Simulation summary

crystal  space group  case  measured  theory  calculated bandgap [eV]
Rh2NbMo5  P-4m2  cell parameters taken from Ta5NbRh2  -  r2SCAN+SOC  0.00
AgLaOS  Cmme  cell parameters taken from LaAuOS  -  r²SCAN  2.05
Bi4PtPd3Y4  P-43m  -  -  GGA-PBEsol  0.00
SnGe3  R3m  (0001) plane strained biaxially by +1.5%, remaining dimensions unchanged  -  vdW-DF2  0.00
Al3P2As  P-4m2  pressurized to 2 GPa  -  HSE  2.08
AgSc5S8  F-43m  -  -  HSE  2.41
LaHBr2  R3m  cell parameters taken from LaHCl2  -  HSE06+D3  4.74
Zn2GeTe4  I-42m  +1.5% [100] uniaxial strain, lateral dimensions fixed  -  HSE  1.39
CsCl-type ZnZr  -  -  -  GGA-PBEsol  0.00
AlInCu2O4  C2/m  -  -  EV93  1.15
Ni2B  I4/mcm  -  band gap 0 eV (metallic, no gap)  HSE03  0.00
MgCaGe  P4/nmm  -  -  HSE  0.48